Calculated properties

an O vacancy in a stack of amorphous Al2O3 between TiN(001) electrodes, 2.0 Å from the electrode's outer plane at interface 2, at a site bonded to 2 Al + 1 Ti, 8.6×10¹³ per cm²
functional: HSE
remark: one site in one model
ΔN_Bader of the electrode due to the defect (positive for electrons gained): 0.43

decomposition of chemisorbed or physisorbed SiCl₂I to surface-bound SiCl₂ and I on Ni/Si-terminated NiSi(111)
functional: rev-vdW-DF2
remark: this method missed its lab check
activation energy (Ea) relative to the adsorbed reactant state: 0.09 eV

zinc-blende Si₀.₅Ge₀.₅ [F4̄3m, no. 216], silicon vacancy, chemically ordered alloy, total spin moment of 2 μ_B in the -2 charge state and 1 μ_B in the -3 charge state
functional: r²SCAN
remark: the spin is unsure; one charge would lose its carrier to a band; the carrier changes its orbital on the way; from an extrapolated curve; such barriers missed their lab check, and real ones can be far lower
classical electron capture barrier at charge -2 from the configuration coordinate diagram: 0.12 eV

amorphous oxide of In and Zn in the atomic ratio 1:5, O atom (neighbours Zn at 1.94 Å (which has 4 O), Zn at 2.00 Å (4 O), Zn at 2.01 Å (4 O), Zn at 2.04 Å (4 O); 2.44 Å from the defect) at interstitial H (charge 0; as H on metal; nearest metals Zn at 1.7 Å, Zn at 1.8 Å, Zn at 2.9 Å, Zn at 3.2 Å and Zn at 3.2 Å)
functional: LAK on r²SCAN geometries
remark: a learned potential made the glass; this form is never the stable one in HSE06
site-projected s spin magnetisation (PAW sphere): 0.007 electrons
p-orbital spin population in the atom's PAW sphere: 0.145 electrons

CH₂NH* decomposition to CH₂* + NH* on an Si-terminated IrSi(011) slab with axes labelled so that b < a < c
functional: harmonic transition-state theory on r²SCAN+rVV10//rev-vdW-DF2
remark: the same calculation in rev-vdW-DF2 missed its lab check on barriers
lg(k_fwd/s⁻¹) at 200 °C: -2.9
lg(k_fwd/s⁻¹) at 300 °C: 0.0
lg(k_fwd/s⁻¹) at 400 °C: 2.1
log10 of the backward rate constant in site⁻¹ s⁻¹ at 300 °C and unit coverages: 2.0
log10 of the probability of reaction per surface impingement from the gas at 300 °C: -1.4

amorphous SiO₂ with a surface OH density of 4.1 nm⁻², band of the wag of CH2 bonded to C and N (mixed with the umbrella of CH3 bonded to C; 2 modes per cell) at the reacting site before the step O-H* + O-Hf(NEtMe)3* → (O)2Hf(NEtMe)2* + HNEtMe (earlier: Hf(NEtMe)4 binds at O-H and loses NEtMe as HNEtMe), cell area 1.5 nm²
functional: GGA-PBEsol
remark: not checked against measurements; one small patch, and a learned potential made the glass; rough, from few k-points
IR intensity per cell summed over both in-plane directions: 6.8 km/mol

amorphous InGaZnO4, In atom (bonded to 5 O; 3.81 Å from the defect) at an O vacancy (charge +2; the missing O was bonded to 1 Ga and 2 Zn; nearest metals Zn at 2.0 Å, Zn at 2.0 Å, Ga at 2.6 Å, Ga at 2.9 Å and In at 3.7 Å)
functional: r²SCAN
remark: such values missed their lab check, which had only other elements; a learned potential made the glass; includes a lasting rearrangement of the glass; the sign means little, as η is near 1
QCC C_Q for In-115: 237 MHz
quadrupolar asymmetry parameter ηQ: 0.95

substitutional H on the O site in a Mo(110)/monoclinic HfO₂(010)/Mo(110) stack with 5.6 excess O atoms per nm², N = 9.4×10¹³ cm⁻², 1.8 Å from the electrode's outermost plane at interface 1, site with 2 Hf and 1 Mo bonds
functional: GGA-PBEsol
remark: one site in one model; not checked against measurements
formation energy at the Fermi energy of the electrode, using H₂ and O₂ molecules as chemical potential references: 4.00 eV

amorphous gallium zinc oxide (1:1 Ga:Zn) with one O replaced by Cl, on a host O site, original nearest neighbours Ga (1.83 Å), Ga (1.84 Å) and Zn (1.98 Å)
functional: HSE06 (relaxed in HSE06)
remark: a learned potential made the glass; not checked against measurements; one site in one model
reaction energy ΔE for V_O (charge 0) + ½Cl₂ → filled site (charge +1) with EF at the conduction band minimum (negative if favourable): -1.16 eV
reaction energy ΔE for V_O (charge +2) + ½Cl₂ → filled site (charge +1) with EF at the conduction band minimum (negative if favourable): -3.17 eV

SiMe3(NMe2) adsorbed on fluorinated bixbyite In2O3(111), with 3.4 bridging F per nm², coverage 0.56 per nm², reacted: split into SiC4H12N (on O) and CH3 (on O), 1 Si-C bond opened
functional: RPBE-D3//r²SCAN+rVV10
remark: not checked against measurements; electrons probably enter the slab's conduction band, so it's sensitive to the cell and method; other products may be lower
E_ads for reactive adsorption from the gas phase (negative if exothermic): -0.82 eV

a 5-layer stack of BN in Ab Ca Bc Ca Ac stacking, sites lettered from the bottom, anions in capitals
functional: rev-vdW-DF2
remark: not checked against measurements
V_2 − V_1 (mean electrostatic potential at each layer's atoms, layers numbered from the bottom): -108.1 mV
V_3 − V_2 (mean electrostatic potential at each layer's atoms, layers numbered from the bottom): -135.0 mV
V_4 − V_3 (mean electrostatic potential at each layer's atoms, layers numbered from the bottom): 132.9 mV
V_5 − V_4 (mean electrostatic potential at each layer's atoms, layers numbered from the bottom): -24.2 mV

h-BN-like GaN with 25% Sc substitution on the cation sublattice, layers constrained to be planar, epitaxial constraint: wurtzite-phase (0001), biaxial strain 0%, single quasirandom configuration, Ga₃₆Sc₁₂N₄₈
functional: DFT-LDA
remark: not checked against measurements
relative energy with respect to the wurtzite film: 376.6 meV per formula unit